{"formula": "Co₇(CO₃)(P₂O₇)₃", "sg": "P-1, no. 2", "xc": "r2SCAN+U", "weight fraction released as O₂ in the first step [%]": 3.2}
{"formula": "perovskite SrIrO₃", "xc": "r²SCAN", "weight fraction released as O₂ in the first step [%]": 4.2}
{"formula": "Sn₂PO₄", "sg": "P-3, no. 147", "xc": "r2SCAN+rVV10", "weight fraction released as O₂ in the first step [%]": 19.3}
{"formula": "Co₂As₂O₇", "sg": "P3, no. 143", "xc": "r2SCAN+U", "weight fraction released as O₂ in the first step [%]": 2.8}
{"formula": "Co₃(AsO₄)₂", "sg": "P-1, no. 2", "xc": "r2SCAN+U", "weight fraction released as O₂ in the first step [%]": 4.7}